Computed values

Task: estimate the r2SCAN+rVV10 result for AlN(10-10), with one OH on each top Al and one H on each top N, after replacing 1.1 OH per nm² by Cl (0.93 nm² surface cell) (remark: from a provisional projection; the starting surface has a lower form).
Answer: baseline mean ICOHP per surviving Al–N back bond, prior to modification, surface Al that goes on to bond 1 added Cl -5.43 eV and post-modification mean ICOHP of surviving back bonds to N at surface Al bonded to 1 added Cl -5.47 eV

Task: estimate the r2SCAN+rVV10 result for Cl-exchanged β-Si3N4(0001) (initially 6.0 NH2 and 6.0 NH per nm², 4.0 NH2 per nm² replaced by Cl) (1.50 nm² surface cell) (remark: from a provisional projection).
Answer: baseline mean ICOHP per surviving Si–N back bond, prior to modification, surface Si that goes on to bond 1 added Cl -8.21 eV and post-modification mean ICOHP of surviving back bonds to N at surface Si bonded to 1 added Cl -8.24 eV